Calculations on an O atom (neighbours Ga at 1.92 Å (which has 4 O), Ga at 1.97 Å (5 O), In at 2.20 Å (6 O), In at 2.26 Å (5 O); 2.93 Å from the defect) at interstitial H (charge -1; as H on metal; nearest metals In at 1.9 Å, In at 1.9 Å, Ga at 2.7 Å, Zn at 3.0 Å and Zn at 3.0 Å) in amorphous indium gallium zinc oxide with an atomic ratio of In:Ga:Zn = 3:1:1 with HSE06 on r²SCAN geometries (remark: such values missed their lab check; a learned potential made the glass; usually not the lowest form at this charge; includes a lasting rearrangement of the glass) yield a nuclear quadrupole coupling constant C_Q of ¹⁷O of -1.97 MHz and a quadrupolar asymmetry parameter η_Q of 0.57. With RPBE, we obtain for vacancy-assisted diffusion of substitutional silver on gold sites in gold (path: the lowest for long-range travel) an activation energy for migration of 0.48 eV. Calculations on polar o-ZrO2 with 3.12% of the cations replaced by Sr and 1.56% of the O sites left vacant as compensation (coherent with the (111) plane of the polar phase at +2% biaxial strain, in its own most stable orientation, one SQS supercell (Zr31SrO63)) with r2SCAN (remark: not checked against measurements) yield a total energy relative to the ferroelectric orthorhombic (Pca2_1) film of 0.0 meV per formula unit. With r2SCAN, we obtain for zinc-site niobium (Nb_Zn) in zinc(II) oxide a Bader charge on Nb for defect charge state q = +3 of 2.72 e. Calculations on complex of one Al atom on an Zr site and one Zr vacancy in zirconium trialuminide [I4/mmm] (tetragonal D0₂₃ phase, Pearson symbol tI16) with r2SCAN (remark: this method missed its lab check on diffusion in compounds; a lower path may exist) yield a migration barrier perpendicular to the c axis of 3.47 eV, a sum of defect formation energy and basal-plane migration barrier, stoichiometric crystal at 300 °C of 7.10 eV, an E_m along c of 5.09 eV and an E_a of diffusion along [001], formation energy included, stoichiometric material at 300 °C of 8.72 eV. Calculations on one Sc atom on a free-standing graphene monolayer with a divacancy and 4 substitutional N at its rim with RPBE on r²SCAN+rVV10 geometries (remark: the same calculation in r2SCAN+rVV10 missed its lab check) yield a binding energy at the most stable site, relative to the free atom (positive = bound) of 7.41 eV, a transition-state energy relative to the isolated atom, for passage through the sheet of -6.30 eV, an energy relative to an adatom on the pristine sheet at its deepest site of -6.55 eV and a ΔE_TS for passing through the sheet (ref. adatom on pristine sheet) of -5.44 eV. With PBEsol, we obtain for perovskite-type BaTiO3 in which gallium replaces 1 of the titanium atoms and fluorine replaces 1 of the oxygen atoms in 8 formula units (most stable ordering identified (Cm), optimized at zero stress) (remark: not checked against measurements) a lowest zone-centre optical mode frequency (40-atom cell, LO–TO splitting neglected) of 94 cm^-1 and an ω_max(Γ) (optical modes, 40-atom cell, no LO-TO splitting) of 770 cm^-1. Calculations on the nearest metal to an H on metal at interstitial H (charge -1) in low-density a-InGaZnO4 (ρ = 4.75 g/cm³) with HSE06 ΔSCF on r²SCAN geometries (remark: not checked against measurements; a learned potential made the glass; without the cell's charged background, about 0.2 eV higher per unit of positive charge; some sites aren't minima in HSE06; some sites include a lasting rearrangement of the glass; most sites probably have a lower form) yield a mean Ga 2p core-level binding-energy shift over 15 Ga sites (relative to the Ga mean in the defect-free film) of -0.32 eV, a Ga 2p BE shift vs. the defect-free film's Ga mean (lowest of 15 Ga sites) of -0.77 eV, a highest gallium 2p binding-energy shift among the 15 sites occupied by gallium, with that element's mean in the defect-free film taken as zero of -0.03 eV, a chemical shift of the Ga 2p binding energy with respect to its average in the defect-free film, averaged over the 11 Ga atoms bound to 3 O and 1 H of -0.32 eV, a chemical shift of the Ga 2p binding energy with respect to its average in the defect-free film, averaged over the 4 Ga atoms bound to 4 O and 1 H of -0.32 eV and a mean In 3d core-level binding-energy shift over 10 In sites (relative to the In mean in the defect-free film) of -0.23 eV.